crystal  system  method  remark  result
GaN(0001) with co-adsorbed H on surrounding sites  reaction GaH(g) + NH2* → NH(GaH2)* (insertion in a surface bond) at a surface Ga atom, three out of four top-layer atoms carry H, as does an Ga next to the site, 1.05 nm² simulation cell  transition-state theory on RPBE//r2SCAN+rVV10  not checked against measurements; the surface rearranged as it relaxed  common logarithm of the barrier-crossing frequency per free site, in s⁻¹, from the gas at 1 Torr and 900 °C 0.8; common logarithm of the barrier-crossing frequency per free site, in s⁻¹, from the gas at 1 Torr and 1100 °C 1.1; log10 k (s⁻¹) for barrier crossing from the adsorbed state, 700 °C 0.6; log10 k (s⁻¹) for barrier crossing from the adsorbed state, 900 °C 2.8; log10 k (s⁻¹) for barrier crossing from the adsorbed state, 1100 °C 4.4
Cl-passivated Si(100)-2×1 with each dimer atom bonded to one Cl  reaction Cl* + aniline → NHPh* + HCl, supercell area 1.18 nm², p_gas = 10 Pa  transition-state theory on rev-vdW-DF2//r2SCAN+rVV10  this method missed its lab check on sticking probabilities; the saddle may be that of another motion  E_a(from adsorbed state, 250 °C) in the Arrhenius rate law 0.74 eV; log10 of the rate constant from the adsorbed state in s⁻¹ at 250 °C 3.8; log10 of the reverse rate constant in s⁻¹ at 250 °C 6.9; log10 of the reaction probability per surface collision at 250 °C -10.1
HfO2:Mg (Pca2₁, 3.12% cation-site substitution, 1.56% of O sites vacant for charge balance)  (001) film, ε_xx = ε_yy = -1%, single SQS cell (Hf31MgO63)  r2SCAN  not checked against measurements  average clamped static dielectric constant 20.5; out-of-plane static dielectric constant at fixed strain 21.7; average high-frequency dielectric constant ε_∞ 4.64; static dielectric constant for E ∥ a (long axis), clamped cell 18.2; constant-strain static dielectric constant, b-axis component 21.6; static dielectric tensor component ε_33 at fixed strain, with 3 along the polar axis c 21.7
initially bare TiN(111), ending in Ti, after replacing 6.5 N per nm² by 3 Cl each  removal of one surface atom as TiCl(g), surface area of 0.93 nm² per cell  RPBE//r2SCAN+rVV10  not checked against measurements; a rebuilt layer, which a real surface needn't reach; an upper bound; r2SCAN+rVV10's magnetism here may be an artefact; the slab may be too thin  ΔE_removal at the most favorable site found, with any ligands drawn from the surface 3.75 eV